DFT results

Crystal; System; Functional; Remark; Result
MoO2(H2O)4²⁺ (aq); distorted octahedral singlet complex; ωB97M-V/SMD//B3LYP-D4 with no outer waters; -; "Wiberg bond index between molybdenum and the oxo oxygen 1.94; smallest Wiberg bond order among the Mo–OH2 bonds 0.24; highest WBI among the Mo–H2O bonds 0.40"
elementary step CHCHCHCCH* → CHCHCH* + CHC* on HfN(100) with mixed Hf/N termination; -; rev-vdW-DF2; "this method missed its lab check; the program warned about an electronic state"; ETS − EIS, with the adsorbed reactant as initial state 0.87 eV
ZnF2(110); ligand transfer F* + Hhfac → hfac* + HF, which hands hfac to a top Zn atom (originally bonded to 5 F), 1.65 nm² cell; RPBE//r2SCAN+rVV10; not checked against measurements; "adsorption energy before reaction (negative if bound) 0.42 eV; overall reaction energy for the lowest-energy surface structure found, separated reactants to separated products 0.85 eV"
clean silicon (100) surface with buckled Si-Si dimers and p(2×2) periodicity; "etch step (*Si)2(*SiF)SiF → (*Si)2SiF2 + *Si (F moving from its neighbour; once the site has reacted with 1 F2), A = 1.18 nm² per surface cell"; r2SCAN+rVV10; -; "silicon-fluorine distance in the transition-state geometry, for the bond that forms 1.78 Å; Si-F separation at the saddle point (bond broken in the reaction) 2.13 Å; Si···Si separation in the transition state, a bond that is broken 2.37 Å; lower bound on ν‡, the imaginary frequency at the saddle point 179 cm⁻¹"